An O atom (bonded to 1 In, 1 Ga and 1 Zn at 1.81 to 2.14 Å) in amorphous InGaZnO4 quenched at 270 K/ps (defect-free, quenched sample 6) was studied in r2SCAN (remark: such values missed their lab check; a learned potential made the glass), where its oxygen-17 quadrupolar coupling C_Q equals -4.02 MHz and its quadrupole asymmetry parameter η equals 0.81.

a symmetric Σ5 [001] tilt grain boundary on the (310) plane of CsCl-type RuAl containing Mn in place of Ru (3.55 solute atoms per nm²) was studied in PBEsol + Landauer transport (remark: the same calculation in r2SCAN missed its lab check on pure metals' clean boundaries; what a magnetic solute adds depends strongly on the functional; may not be converged), where its solute contribution to the specific grain boundary resistance equals -0.040 fΩ m², its AR equals 2.20 fΩ m², its mean electron reflectivity equals 74.3 % and its Landauer conductance divided by cross-sectional area equals 0.3375 ×10¹⁵ S/m².

Within PBE0-D3(BJ)/SMD//B3LYP-D4, F⁻-induced Ga–N bond scission in the GaN model cluster Ga(OH)2(H2O)-NHGa(OH)2(H2O) in water (3 further explicit waters, etchant at 1 mol/L, a path on which the metal first binds the new group) (remark: this method missed its lab check; includes the metal's uptake of water; the metal may hold too few waters; forms with a further bridge, which can be much lower, were left out) is found to have a relative Gibbs energy of the pre-reactive complex (25 °C, separated reactants as zero) of -1.9 kJ mol⁻¹, a ΔG‡(TS1) vs. separated reactants (Ga–F formation, 25 °C) of 27.2 kJ mol⁻¹, a Gibbs free energy change from the separated reactants to the bond-intact intermediate bearing a new non-water ligand on the metal center at 25 °C of -15.6 kJ mol⁻¹, a Gibbs energy at 25 °C of the second transition state, where the gallium–nitrogen bond breaks, referenced to infinitely separated reactants of 38.5 kJ mol⁻¹ and a free energy of the product complex with respect to the isolated reactants at 25 °C of -23.6 kJ mol⁻¹.

One Ne atom in FSG (SiOF) with 7 at.% F (modeled as Si36F8O68) (at one cell's bottleneck, in a ring of 8 Si and 8 O atoms, centred 2.38 Å from the nearest atom of the undisturbed glass, closest contact Ne to O 2.58 Å) was studied in r2SCAN+rVV10 (remark: the glass is a bond-switching model), where its jump distance equals 3.7 Å, its greatest start-to-end displacement of an atom of the glass matrix in the activated hop equals 0.1 Å, its energy barrier for that single jump from its higher-energy side at coarser settings equals 0.13 eV and its single-jump E_a from the more stable side (coarser settings) equals 0.17 eV.

SrHfO3 perovskite ((001) film at +2% biaxial strain, space group Pnma) was studied in LDA (remark: not checked against measurements), where its energy of the strained cell relative to the stress-free cell equals 55.0 meV per formula unit and its in-plane stress (σ_xx + σ_yy)/2 (tensile positive) equals 6.8 GPa.

(110) cleavage through a layer of substitutional Ge on Fe sites in Fe in Im-3m (4.55 Ge per nm² or 1 per 4 primitive cells of the plane, neutral cell, cut between atomic planes 1.97 Å apart) was studied in PBEsol, where its unrelaxed separation energy at an opening displacement of 2.2 Å equals 4.593 J/m2 and its rigid separation energy in the large-separation limit equals 4.998 J/m2.

Within r2SCAN+rVV10 with HSE06 band edges, Se-site Sn (Sn_Se) in 2H-Se2W is found to have a trap level E_t − E_v (0/-1) of 0.66 eV, a trap depth E_c − E_t (0/-1) of 0.85 eV, a trap level E_t − E_v (-1/-2) of 1.08 eV and a trap depth E_c − E_t (-1/-2) of 0.42 eV.

the aqueous-phase reaction of HF, aided by H3O⁺, with the silicon nitride model compound Si(NH2)3-NHSi(NH2)3 to break the Si–N bond (3 further explicit waters, etchant at 1 mol/L, its parts already together, associative path) was studied in ωB97M-V/SMD//B3LYP-D4 (remark: this method missed its lab check), where its E_el(reactant complex) − E_el(separated reactants) equals -156.0 kJ mol⁻¹, its electronic energy of the first saddle point (Si–F bond formation) measured from the separated reactants equals -147.2 kJ mol⁻¹, its E_el(INT1, adduct) − E_el(separated reactants) equals -208.0 kJ mol⁻¹, its TS2 electronic energy (H transfer, vs. free reactants) equals -177.9 kJ mol⁻¹, its E_elec rel. to isolated reactants (2nd intermediate, adduct) equals -238.2 kJ mol⁻¹ and its electronic energy of TS3 (Si–O bond formation) relative to separated reactants equals -179.2 kJ mol⁻¹.

BCl3 on the hydroxylated (-111) facet of monoclinic-phase HfO2 bearing both terminal (2.3 nm⁻²) and bridging (2.3 nm⁻²) OH (coverage 0.76 per nm², intact) was studied in RPA+rSE@PBEsol//r2SCAN+rVV10 (remark: not checked against measurements; a bond of the surface opens), where its E_ad (negative values indicate attraction to the surface) equals -2.27 eV.

CHNH_ads → CNH_ads + H_ads on silicon-terminated CoSi2(111) was studied in harmonic transition-state theory on r2SCAN+rVV10//rev-vdW-DF2 (remark: the same calculation in rev-vdW-DF2 missed its lab check on barriers; the barrier may be too low, as DFT didn't follow the whole path), where its log10 k_fwd (s⁻¹) at 200 °C equals -0.3, its log10 k_fwd (s⁻¹) at 300 °C equals 2.1, its log10 k_fwd (s⁻¹) at 400 °C equals 3.8 and its base-10 logarithm of the per-site reverse rate constant in s⁻¹ at 300 °C and unit coverages equals 3.3.

Within ωB97X-D3(BJ), gaseous WOF4(NHMe2)⁺ (doublet, in loosely held pieces, cation of: (dimethylamine)tetrafluorooxotungsten) is found to have a d(W–O) of 1.658 Å, a shortest W–F distance of 1.826 Å and a d(W–N) of 4.265 Å.

Within CCSD(T)//ωB97X-D3(BJ), the gas-phase dissociative ionization e⁻ + iPrNH2 → CH3CHNH2⁺ + CH3 + 2 e⁻ (parent molecule: isopropylamine) is found to have a thermodynamic threshold energy at 0 K of 9.19 eV.